{"compound": "TaVO4 (001)", "space_group": "P2/c", "system": "2 O termination above TaV", "method": "r2SCAN+U", "offset of occupied surface levels above the VB edge [eV]": 0.20, "average surface stress (f_xx + f_yy)/2 (positive in tension) [N/m]": 0.7}
{"compound": "Cs5Nb2S4Cl9", "space_group": "Immm", "system": "O_Cl defect, Wyckoff position 8l (0, 0.25, 0.13), growth limit with the lowest defect formation energy", "method": "r2SCAN+rVV10 with HSE06 band edges", "defect formation energy ΔH_D,q (q = +1, E_F = E_V) [eV]": 1.48, "defect formation energy ΔH_D,q (q = 0, E_F = E_V) [eV]": 1.68, "defect formation energy ΔH_D,q (q = -1, E_F = E_V) [eV]": 2.79}
{"compound": "SrMnSeO6 (11-20)", "space_group": "P312", "system": "O termination above O and O, from the bulk band edges", "method": "r2SCAN+U", "valence band maximum below the vacuum level [eV]": 7.49}
{"compound": "orthorhombic magnesium silicon nitride", "space_group": "Pna2_1", "system": "Mg_Si defect", "method": "r2SCAN with HSE06 band edges", "zero-phonon line (ZPL) for electron capture at q = -1 [eV]": 3.42, "Franck–Condon shift for electron capture at charge -1 [eV]": 0.71, "average phonon energy for electron capture in charge state -1 [meV]": 82, "lower bound on the Huang–Rhys factor S for electron capture in charge state -1": 8.6, "classical activation energy for non-radiative electron capture by a centre of charge -1 [eV]": 2.60, "luminescence peak if a centre of charge -1 captures an electron radiatively [eV]": 2.71}
{"compound": "Ba2Zr7O16", "space_group": "R-3", "system": "interstitial Ba", "method": "r2SCAN with HSE06 band edges", "remark": "further charges may be stable", "emission FWHM at 300 K for hole capture in charge state +1 [eV]": 0.61}
{"compound": "gadolinium oxide (111)", "space_group": "Ia-3", "system": "3 O termination above 3 O and 3 O, from the bulk band edges", "method": "r²SCAN", "E_vac − E_CBM [eV]": 1.85, "experiment": "Gd2O3 (Ia-3): electron affinity 2.5 eV"}
{"compound": "Rh6GaAl5 (021)", "space_group": "Cmmm", "system": "Ga termination above Rh and, on the other side, Rh termination above Al, Rh, Al, Rh, Al, Rh, Al, Rh and Al", "method": "r²SCAN", "mean surface excess energy per unit area [J m-2]": 2.25, "average isotropic surface stress (positive = tensile) [N/m]": 2.3}
{"compound": "AuTe2Cl", "space_group": "Cmcm", "system": "(010) surface, ending in Cl over 2 Te", "method": "r2SCAN+rVV10", "specific surface energy [J m-2]": 0.34}
{"compound": "Cd2Sn2As3P", "space_group": "C2", "method": "r2SCAN+rVV10", "first-neighbor distance r(Sn–P) [Å]": 2.53, "first-neighbor distance r(Cd–P) [Å]": 2.56, "first-neighbor distance r(Sn–As) [Å]": 2.61}
{"compound": "bixbyite In2O3", "space_group": "Ia-3", "system": "Ti on In's site next to interstitial O", "method": "r²SCAN", "metastable E(1+/0) - E_VBM [eV]": 1.59, "metastable E(0/1-) - E_VBM [eV]": 1.19}
{"compound": "calcium thiocyanate", "space_group": "C2/c", "system": "N_S defect", "method": "r2SCAN with HSE06 band edges", "emission bandwidth at 300 K for electron capture by a center of charge 0 [eV]": 0.58}
{"compound": "Lu2Si2O7", "space_group": "P43212", "system": "Lu and Si on each other's sites, charge: 0", "method": "r²SCAN", "remark": "ends as another defect, in which an exchanged atom lies far from the site that it was given", "site-exchange energy for two neighboring atoms [eV]": 4.89}
{"compound": "Gd0.625Y0.375NbO4", "space_group": "C2/c", "system": "random alloy", "method": "HSE", "computed bandgap [eV]": 5.24}
{"compound": "Sr2MnZrO6 (311)", "space_group": "Fm-3m", "system": "2 O (out of SrO3) termination above Zr, from the bulk band edges", "method": "HSE", "valence band maximum below the vacuum level [eV]": 7.19}
{"compound": "SrZr4(AsO4)6 (10-14)", "space_group": "R-3", "system": "O termination above Zr2O2", "method": "r²SCAN", "specific surface energy [J m-2]": 0.96}
{"compound": "Ba3MnNb2O9", "space_group": "P-3m1", "system": "(10-11) surface, ending in half a plane of MnO2 over BaO", "method": "r2SCAN+U", "mean surface excess energy per unit area [J m-2]": 1.11, "unoccupied surface-state position below the conduction band edge [eV]": 0.10, "average isotropic surface stress (positive = tensile) [N/m]": -0.2}
{"compound": "barium disilicate", "space_group": "Pnma", "system": "Al_Si defect", "method": "r2SCAN with HSE06 band edges", "emission bandwidth at 300 K for electron capture by a center of charge 0 [eV]": 0.78}
{"compound": "HfZrSeS5", "space_group": "Pm", "method": "HSE", "computed bandgap in the monolayer limit [eV]": 1.82}
{"compound": "AgMgAsO4", "space_group": "I-4", "system": "V_O defect, at the chemical potentials of the host's decomposition phases", "method": "r2SCAN with HSE06 band edges", "remark": "further charges may be stable", "defect formation energy at mid-gap [eV]": 2.07}
{"compound": "Ba2RuH6 (331)", "space_group": "Fm-3m", "system": "2 H termination above BaH, from the bulk band edges", "method": "HSE", "valence band maximum below the vacuum level [eV]": 4.27}
{"compound": "brownmillerite Ca2FeGaO5 (001)", "system": "2 O termination above O", "method": "r2SCAN+U", "specific surface energy [J m-2]": 1.26}
{"compound": "TlNb2PS10", "space_group": "Pc", "method": "r2SCAN+rVV10", "computed minimum vertical gap between the valence and conduction bands [eV]": 1.48, "bandgap calculated with spin–orbit coupling (SOC) [eV]": 1.39}
{"compound": "NaMoSbO5 (120)", "space_group": "P2_1/c", "system": "O termination above O, Mo, Na, O, O and SbO, from the bulk band edges", "method": "r²SCAN", "E_vac − E_CBM [eV]": 3.70}
{"compound": "Bi6ZnO7(PO4)2", "space_group": "C2", "system": "Fe_Zn defect, in the growth regime where the defect forms most readily", "method": "r2SCAN with HSE06 band edges", "defect formation energy at mid-gap [eV]": -0.48}
{"compound": "disilicon dinitride oxide", "system": "migration of the carbon interstitial, orthorhombic, 2- charge state", "method": "HSE", "remark": "this method missed its lab check", "migration energy barrier in the [0 0 1] direction [eV]": 2.35}
{"compound": "Mg2VBr6", "space_group": "P-31m", "method": "r2SCAN+U+rVV10", "layer thickness between outermost atomic planes [Å]": 3.00, "monolayer strain on release from the crystal [%]": 0.0, "d_interlayer (bulk) [Å]": 6.24, "shortest interlayer contact [Å]": 3.92}
{"compound": "Y3VO5(OH)3 (001)", "space_group": "P2_1/m", "system": "2 O termination above 3 H", "method": "r2SCAN+U", "magnetic moment within the atomic spheres of the uppermost V atoms [Bohr magnetons]": 0.70}
{"compound": "La3BiO7 (110)", "space_group": "Cmcm", "system": "a half-occupied layer of La2Bi2 termination above 3 O", "method": "r²SCAN", "average surface stress (f_xx + f_yy)/2 (positive in tension) [N/m]": 1.4}
{"compound": "Fe0.5Sn0.5Pt3", "space_group": "Pm-3m", "system": "random alloy", "method": "r²SCAN", "cell volume per atom [Å^3/atom]": 15.5}
{"compound": "BiMn(AsO4)2 (011)", "space_group": "Imm2", "system": "Mn termination above 2 O and, on the other side, Bi termination above 2 O", "method": "r²SCAN", "mean surface excess energy per unit area [J m-2]": 0.29, "average isotropic surface stress (positive = tensile) [N/m]": 0.9}
{"compound": "monoclinic zirconia", "space_group": "P2_1/c", "system": "Ba_Zr defect", "method": "HSE", "remark": "the host may rearrange around Ba_Zr(0)", "E(0/2-) - E_VBM [eV]": 1.59, "E_CBM - E(0/2-) [eV]": 3.62}
{"compound": "Y3ZrN4", "space_group": "Cmmm", "method": "r²SCAN", "formation energy from the elements [eV/atom]": -1.97}